Calculated properties

With r²SCAN, we obtain for the In(Sc) defect (site 2 of 3) in Sc3Se2 in Pnma, No. 62 (1-in-24 replacement) a lattice constant a of 10.57 Å, a lattice constant b of 3.682 Å, a lattice constant c of 10.39 Å, a mean distance from the doped site to its 4 nearest neighbours of 3.024 Å and a change in volume per atom of 1.188 %.

Calculations on the Te(P) defect (site 2 of 2) in Ga4NP2As in Cm, No. 8 (1-in-8 replacement) with r2SCAN+rVV10 yield a substitution energy of 1.25 eV.

Calculations on Mn2Pd3AgAu5 in Cm, No. 8 with WC yield a density of states within about 0.4 eV of the Fermi level of 0.373 states/eV per atom, a spin polarisation near the Fermi level of -24.21 % and a largest spin moment on one atom of 4.120 μB.

Calculations on Fe substituting for Ni in Ni3Ga7 in Im-3m (1 in 12) with MACE-MPA-0 (machine-learned potential) yield a substitution energy of 0.76 eV.

With HSE, we obtain for a BaCoTe2O8(100) slab in C2/m, No. 12 (slab thickness = 8.4 Å) an ionization potential of 7.15 eV.

Calculations on Mo substituting for Ti in D022 TiAl3 in I4/mmm (1 in 9) with PET-OMat-S (machine-learned potential) yield a substitution energy of 0.21 eV.

Calculations on a TaW2MoN4(11-20) slab in P-6m2, No. 187 (slab thickness = 4.3 Å) with r²SCAN yield a surface energy of 2.71 J/m².

Calculations on a sheet of CBiO3 with DFT-LDA yield an ionization potential of 5.63 eV.